Compound & Space group & Case & Theory & Remark & Formation energy [eV] \\
\hline
NbW₂S₆ & - & neutral vacancy on the S sublattice (VS) (next to 1 Nb and 2 W) in a sheet, pure-element reservoirs, 27-atom supercell & GGA-PBEsol & - & 3.22 \\
CdZnGe₂O₆ & R3, no. 146 & neutral vacancy on the Cd sublattice (VCd), pure-element reservoirs, 40-atom supercell & GGA-PBE & - & 5.13 \\
CsRbSnCl₆ & F4̄3m, no. 216 & neutral Cs-on-Rb antisite defect (CsRb), pure-element reservoirs, 36-atom supercell & PET-OMat-S (machine-learned potential) & - & -0.21 \\
WN & P6₃/mmc, no. 194 & neutral H in an interstitial position (Hᵢ), in the nitrogen-rich limit, using a cell of 36 atoms & GGA-PBE & doubtful: it includes the strain energy of another functional's geometry & 2.07 \\